compound & symmetry & system & method & remark & result \\
\hline
anatase TiO2 with 1 Zr for Ti in 8 formula units & - & (101) film at 0% biaxial strain, space group P-42m & HSE06 on r2SCAN+rVV10 geometries & not checked against measurements & calculated band gap 3.68 eV \\
TiSi2 & Cmcm & Al on Si's site, the 4c Si site whose nearest neighbor is Si at 2.51 Å & RPBE + defect scattering theory & not checked against measurements & average residual resistivity per at.% over crystal directions, dilute limit 4.15 μΩ cm per at.% \\
aqueous [Co(SO4)(H2O)5] & - & octahedral, quartet, ligand bound by 1 sulfuryl O; ligand, in any protonation state: sulfate & ωB97M-V/SMD//B3LYP-D4 with no outer waters & - & IAO charge on Co 1.42 e; intrinsic atomic orbital (IAO) charge of the SO$_4$ ligand -1.69 e; average intrinsic atomic orbital (IAO) charge per coordinated water molecule 0.05 e; most positive IAO partial charge among the hydrogen atoms 0.435 e; atomic spin population of cobalt 2.79 \\
P21/c monoclinic HfO$_2$ with cation-site Nb (12.5%) and anion-site N (6.25%) & - & fully relaxed, single Hf$_{28}$Nb$_4$O$_{60}$N$_4$ SQS & r2SCAN+rVV10 & not checked against measurements & average ion-clamped dielectric constant ε$_∞$ 5.03 \\